crystal, system, theory, remark, result
O-vacancy defect near the HfO2(100) (orthorhombic)/Al2O3 (amorphous) interface, "2.1 Å into the orthorhombic HfO2 from interface 2, at a site bonded to 3 Hf", r2SCAN, one site in one model; shallow levels aren't counted, stable charge with the Fermi level at the VBM of orthorhombic HfO2 2 e; stable charge with the Fermi level at the CBM of orthorhombic HfO2 -2 e
gaseous Zn(NCO)2, name: bis(isocyanato)zinc, binary-encounter-Bethe (BEB) theory on G0W0 levels//ωB97X-D3(BJ), not checked against measurements, electron energy at the peak of the ionization cross section 98 eV
bare Cu(111), "O atom (bonded to C and Hf; one of 2 alike) of intact adsorbed Hf(OtBu)4, coverage 0.67 per nm²", PBEsol ΔSCF on r2SCAN+rVV10 geometries, "its lab check passed, but had no case like this", "core-level O 1s binding energy (from the Fermi level, calibrated to one measured line) 531.08 eV"
short-circuited Mo(110)/Hf0.5Zr0.5O2(001)/Mo(110) capacitor with a polar Pca2_1 film, "8 cation planes thick, ordered alloy, bcc Mo strained to fit the film, abrupt single-domain model, polarization counted from cubic fluorite, with Ti in place of the metal of the electrode's first plane at its top interface, at the bottom electrode", r2SCAN+rVV10, "this method missed its lab check; a band edge is near the Fermi level in r2SCAN+rVV10, so carriers may spill into the film; includes any change in the interface's bonding", effective screening length -0.015 Å